Calculations on the initial uptake of HfCl4 after the inhibitor C6H6 (100 Pa; a layer with a one-molecule gap in each cell wherever it stays) on bare W(110) surface versus an amorphous Si3N4 surface with 4.3 NH2 per nm² and 4.3 NH per nm² (at 10 Pa precursor) with transition-state theory on optB88-vdW//r²SCAN+rVV10 (no better than guessing on published processes) (remark: r2SCAN+rVV10 missed its lab check on sticking probabilities; first steps on ideal surfaces, not a film's selectivity; one patch of a glass that a learned potential made; the slab has a lower form; this approach missed its lab check on selectivity; uptake on Si3N4 may be too high; uptake on W(110) may be too high) yield a log10 of the ratio of the uptake rate on W(110) to that on Si3N4 at 150 °C of 0.0, a log10 of the ratio of the uptake rate on W(110) to that on Si3N4 at 250 °C of 0.0 and a log10 of the ratio of the uptake rate on W(110) to that on Si3N4 at 350 °C of 0.0.